Simulation summary

We ran r2SCAN+rVV10 on a C atom (in a molecule with no bond to the surface; bonded to 3 H and N; one of 6 alike) of intact adsorbed HfCp(NMe2)3 on α-cristobalite SiO2(101) with 4.9 single silanols per nm² (coverage 0.61 per nm²) and found that its d_min(C–H) is 1.09 Å, its distance from C to its farthest bonded H neighbor is 1.10 Å, its bond distance R(C–N) is 1.45 Å and its vertical distance above the highest heavy atom of the adsorbate-free surface is 4.9 Å.
When a C atom (in C2H4; bonded to 2 H and C, and to 2 Ru of the surface; one of 2 alike) of the adsorbed product of the step Et* → CH2=CH2* + H* (earlier: Et is adsorbed alone) on adsorbate-free Ru(0001) (adsorbed at an areal density of 0.99/nm²) is calculated with r2SCAN+rVV10 (remark: the product may have lower forms), the d_min(C–H) is 1.09 Å, the distance from C to its farthest bonded H neighbor is 1.14 Å, the internuclear distance of the carbon-carbon bond is 1.45 Å, the d_min(C_ads–Ru_surf) is 2.18 Å, the longest C–Ru bond length to the surface is 2.33 Å and the vertical distance above the highest heavy atom of the adsorbate-free surface is 1.9 Å.